the In0.75Al0.0625Ga0.1875As/InGaAs (In content 62.5%) heterojunction (substrate: InP(001)) was studied in HSE06+SOC, where its electron barrier from the first layer into the second equals -0.030 eV, its hole barrier from the first layer into the second equals 0.008 eV, its calculated first layer's gap equals 0.558 eV and its calculated second layer's gap equals 0.536 eV.
the Sr0.5Pb0.5Zr0.75Hf0.25O3/Ba0.5Ca0.5ZrO3 heterojunction (substrate: Ba0.5Ca0.5ZrO3(001)) was studied in a dielectric-dependent hybrid+SOC (remark: this method failed a lab check: barrier for electrons), where its electron barrier from the first layer into the second equals -0.059 eV.
In0.125Al0.875As0.1875Sb0.8125/Al0.75Ga0.25As0.0625Sb0.9375 on GaSb(001) was studied in HSE06+SOC, where its electron barrier from the first layer into the second equals 0.046 eV, its hole barrier from the first layer into the second equals -0.121 eV, its calculated first layer's gap equals 1.486 eV and its calculated second layer's gap equals 1.411 eV.
the MgSTe (Te content 25%)/HgCdS (Hg content 68.75%) heterojunction (substrate: InP(001)) was studied in HSE06+SOC, where its electron barrier from the first layer into the second equals -2.133 eV, its hole barrier from the first layer into the second equals -0.141 eV, its calculated first layer's gap equals 3.087 eV and its calculated second layer's gap equals 0.813 eV.
the β-Al0.75In0.25GaO3/β-Al1.5In0.25Ga0.25O3 heterojunction (substrate: β-Al1.25Ga0.75O3(010)) was studied in a dielectric-dependent hybrid+SOC, where its electron barrier from the first layer into the second equals 0.505 eV, its calculated first layer's gap equals 5.682 eV and its calculated second layer's gap equals 6.444 eV.
Within HSE06+SOC, GaAs0.8125P0.1875/GaAs0.3125P0.5Sb0.1875 on GaAs0.8125P0.1875(001) is found to have an electron barrier from the first layer into the second of 0.176 eV, a hole barrier from the first layer into the second of -0.155 eV, a calculated first layer's gap of 1.554 eV and a calculated second layer's gap of 1.575 eV.
Within HSE06+SOC, the MgSTe (Te content 6.25%)/GaAs heterojunction (substrate: GaAs(110)) (remark: this method failed a lab check: barrier for electrons) is found to have an electron barrier from the first layer into the second of -0.499 eV.
Within a dielectric-dependent hybrid+SOC, the La0.5Bi0.5GaO3/K0.5Ag0.5SbO3 heterojunction (substrate: La0.5Bi0.5GaO3(001)) (remark: this method failed a lab check: barrier for electrons) is found to have an electron barrier from the first layer into the second of -3.094 eV.